DFT results

Q: What does r2SCAN+D4 give for In3Hg2Ag3Te2Se6 [P1]?
A: The formation energy referenced to the P-4 phases of Ag3Hg2In3Te8 and Ag3Hg2In3Se8 is 7.684 meV/atom.